Q: What does r2SCAN give for the (10-10) surface of Cs2NiC2 (space group P-3m1)?
A: The r2SCAN molecular adsorption energy of H₂ is -0.10 eV.

Q: What does r2SCAN give for Ge₄Hf₅ (space group P4₁2₁2, #92)?
A: The E_f is -0.76 eV atom⁻¹.

Task: estimate the r2SCAN result for CsSr2LaMg8Al8N16 (space group I4/m).
Answer: magnetization M 0.00 Bohr magnetons per atom

Q: What does r2SCAN give for Li4Sc3Zr7Ir8Cu3Sn6Sb4 (space group Pm)?
A: The signed distance to the hull of all other phases (positive above) is 39 meV atom⁻¹.

Q: What does r2SCAN give for Hf₂Si (space group I4/mcm, #140)?
A: The E_surf for the lowest-energy termination of the most easily formed face is 2.20 J m-2, the work function of the most stable termination of the lowest-energy surface is 4.56 eV and the plan-view Si share of the lowest-surface-energy plane is 52 %.

Task: estimate the r2SCAN+U, scaled to measurement result for NiAs-type MgS (ion: Mn2+).
Answer: r²SCAN+U emission energy E_em of Mn²⁺ 1.77 eV

Task: estimate the r2SCAN+rVV10 result for InLa₅Se₄(001) surface (space group I4/m, #87).
Answer: γ_surf 0.74 J m-2

Task: estimate the r2SCAN result for Li3InV2O8 (space group P1).
Answer: cell volume per atom 13.3 Å^3/atom

Q: What does r2SCAN give for Mn₂SiTi (space group Fm3̄m, #225)?
A: The maximum local magnetic moment is 1.33 Bohr magnetons, the net magnetization is 0.49 T and the Fermi-level spin polarization magnitude is 100 %.

Q: What does r2SCAN give for GaNa₁₀P₆Ta (space group P2₁, #4)?
A: The theoretical density is 2.84 g/cc, the signed distance to the hull of all other phases (positive above) is -4 meV atom⁻¹ and the energy of cohesion is 2.93 eV atom⁻¹.

Task: estimate the r2SCAN+rVV10 result for In₂Sb₄SnZn(102) surface (space group I4̄2m, #121).
Answer: γ_surf 0.61 J m-2

Task: estimate the HSE06 result for AlBeCu₁₁Hg₆Sn₅Te₂₄ (space group P1, #1).
Answer: theoretical density 6.41 g/cc and signed distance to the hull of all other phases (positive above) 17 meV atom⁻¹

Task: estimate the r2SCAN result for BeS₂Sr (space group I4̄2d, #122).
Answer: bulk modulus B_0 60 GPa

Task: estimate the r2SCAN result for Mg3Zn7Te2O16 (space group C2221).
Answer: cell volume per atom 11.1 Å^3/atom

Q: What does r2SCAN+rVV10 give for SrBiMgSbO6 (space group R3)?
A: The cell volume per atom is 12.7 Å^3/atom.

Task: estimate the r2SCAN result for Ba₄CsNb₄O₂₄Rb₃Zr₄ (space group P4̄3m, #215).
Answer: bulk modulus B_0 149 GPa

Task: estimate the HSE06 result for AlLiSe₃SiTe (space group P1, #1).
Answer: calculated energy band gap 2.95 eV

Task: estimate the r2SCAN+rVV10 result for Bi₄C₈CdGa₄Hf₁₂Ta₂ (space group P2/m, #10).
Answer: ⟨γ⟩_Wulff 0.47 J m-2, Wulff area fraction of the main facet family 82 %, degree of flatness of the equilibrium particle shape 8.04, elongation of the equilibrium crystal habit 1.01 and sphericity of the equilibrium crystal shape 0.48

Task: estimate the r2SCAN+U result for the (01-12) surface of NiMnAl2O6 (space group R3) (remark: may be polar).
Answer: γ_surf 1.78 J m-2

Q: What does r2SCAN give for Al₂BiSb(112̄0) surface (space group R3m, #160)?
A: The r2SCAN molecular adsorption energy of H₂O is -1.01 eV.

Task: estimate the HSE06 result for B₂BeO₄ (space group R3̄, #148).
Answer: cell volume per atom 7.0 Å^3/atom

Task: estimate the r2SCAN+rVV10 result for Mg₂N₄SbSc (space group P2/c, #13).
Answer: elastic shear modulus 138 GPa and Young's modulus 330 GPa

Q: What does r2SCAN+rVV10 give for K₃Sb₆Te₄Ti₈(0001) surface (space group R3̄m, #166)?
A: The work function φ is 2.98 eV.

Q: What does the study of doping limits (r2SCAN, against HSE06's band edges) give for hexagonal-diamond Ge?
A: The n-type dopability limit below the conduction-band minimum (CBM) is -0.68 eV, the p-type doping limit above the VBM is -1.73 eV and the lower of the n-type and p-type doping limits is -1.73 eV.

Q: What does r2SCAN give for O₄PRh (space group Pnma, #62)?
A: The bulk modulus B_0 is 109 GPa.

Task: estimate the r2SCAN result for Heusler Co2MnSb (space group Fm-3m).
Answer: elastic shear modulus 89 GPa and Young's modulus 231 GPa

Task: estimate the r2SCAN+rVV10 result for AlBe₂CuTe₄ (space group Pmn2₁, #31).
Answer: E_f -0.41 eV atom⁻¹

Q: What does r2SCAN give for HfNb₅S₈ (space group Pm, #6)?
A: The magnetization M is 0.00 Bohr magnetons per atom.

Task: estimate the r2SCAN result for Ba12Lu23AgO48 (space group Pm).
Answer: E_f -3.42 eV atom⁻¹

Task: estimate the r2SCAN result for CsGe₄Sr₃ (space group Pmmn, #59).
Answer: elastic shear modulus 21 GPa and Young's modulus 49 GPa

Q: What does r2SCAN give for NiSnYb (space group Pnma, #62)?
A: The calculated energy band gap is 0.00 eV.
As measured, it has a band gap of 0 eV (a metal, no gap).

Q: What does G0W0@r2SCAN give for AlBO₃ (space group C2/c, #15)?
A: The calculated G0W0 band gap is 10.22 eV.